## Si migration along the Si⁰-Si²⁺-O path at the Si(110)/SiO2 interface (model D, entry 25, Si-Si bond length 2.35 Å, Si-O-Si bond angle 134°)
HSE06 (VASP, on a learned potential's structure, mesh: 2) results
ΔE_f referenced to the same atom in the Si crystal: 2.69 eV

## Si⁴⁺–O–Si⁴⁺ diffusion path of germanium across site 25 (Si–O–Si = 132°) in a-SiO2 in the presence of an O vacancy
HSE06 hybrid DFT results
ΔE_f referenced to the same atom in the Si crystal: 3.67 eV